Calculated properties

bare Al(111) slab, F atom (bonded to W; F-W 1.87 Å) of intact adsorbed WF6, adsorption density 0.91 nm⁻²; RPBE ΔSCF on r2SCAN+rVV10 geometries (remark: not checked against measurements; partly dissociated, with a bond stretched by over 18%; at best metastable, as a reacted form is lower); F 1s binding energy shift relative to F bonded to W in gas-phase WF₆ (work function of the adsorbate-free surface added): -5.07 eV
amorphous SiO2 with 4.1 OH per nm², etch step (*O)3Si(OH) + HF(g) + NH3(g) → (*O)2SiF(OH) + *OH + NH3(g) (HF breaking the Si-O back bond, with NH3 as the proton's relay), at a site where one Si atom starts bonded to O at 1.59, O at 1.61, O at 1.64, O at 1.65 Å, 1.45 nm² cell; r2SCAN+rVV10 (remark: this method missed its lab check on barriers; one patch of a glass that a learned potential made; one site of one small amorphous model; the surface is metastable, as it has a lower form); activation energy from the adsorbed state: 0.82 eV; transition-state energy relative to the separated reactants: -1.01 eV; reverse reaction barrier with the products still adsorbed: 1.20 eV; highest overall barrier between any state and a later state, with the desorption step counted: 0.88 eV
amorphous In-Ga-Zn oxide (In:Ga:Zn = 1:3:2), O atom (bonded to 1 In, 1 Ga and 1 Zn; to 1 In, 2 Ga and 1 Zn without the defect; 3.93 Å from the defect) at interstitial H (charge +1; as a hydroxyl; nearest metals Ga at 2.4 Å, Zn at 2.6 Å, Ga at 2.7 Å, Ga at 2.9 Å and Zn at 3.0 Å); LAK on r2SCAN geometries (remark: such values missed their lab check; a learned potential made the glass); ¹⁷O C_Q: 2.69 MHz
Cl_O-doped Zn₂SnO₄ (P₄₁₂₂) at 1.56% O-site occupancy, 7.7×10²⁰ cm⁻³, periodic array of neutral dopants, site beside 3 Zn and 1 Sn, at the undoped r2SCAN lattice, no spin-orbit coupling; LAK on r2SCAN geometries (remark: the same calculation in HSE06 missed its lab check); computed bandgap shift of the undoped host with the same number of added electrons and a uniform compensating background: -0.004 eV; absorption-edge upshift ΔE (undoped host + jellium, same electron concentration n): 0.940 eV; electron optical effective mass (undoped host, same electron concentration, jellium background): 0.399 m_0; bare plasma frequency ω_p of the dopant-free host with equally many electrons in jellium: 1.63 eV